NbSiSeBr7 [C2, no. 5] by HSE06 => computed energy band gap 2.3 eV